Crystal & Case & Method & Remark & Initial-state contribution to the Zn 1s binding energy shift from the average over Zn atoms in the defect-free film [eV] & Initial-state contribution to the Zn 1s binding energy shift, referenced to the same atom with no defect present [eV] \\
\hline
amorphous InGaZnO4 generated with a cooling rate of 270 K/ps & Zn atom (bonded to 4 O; 3.58 Å from the defect) at an O vacancy (charge +2; the missing O was bonded to 1 In, 1 Ga and 1 Zn; nearest metals Zn at 1.7 Å, In at 2.1 Å, Ga at 2.9 Å, Zn at 3.2 Å and Zn at 3.5 Å) & r²SCAN & not checked against measurements; a learned potential made the glass; includes a lasting rearrangement of the glass; without the cell's charged background, about 0.2 eV higher per unit of positive charge; with the core hole its sign may differ & 0.38 & 0.36 \\
amorphous indium zinc oxide with an atomic In:Zn ratio of 1:3 & Zn atom (bonded to 3 O and 1 H; to 4 O without the defect; 1.70 Å from the defect) at an O vacancy holding two H (charge +2; as one H on metal and a hydroxyl; the missing O was bonded to 1 In and 3 Zn; nearest metals Zn at 1.9 Å, Zn at 1.9 Å, In at 2.4 Å, Zn at 2.5 Å and Zn at 3.0 Å) & r²SCAN & not checked against measurements; a learned potential made the glass; without the cell's charged background, about 0.2 eV higher per unit of positive charge; with the core hole its sign may differ & 1.10 & 1.01 \\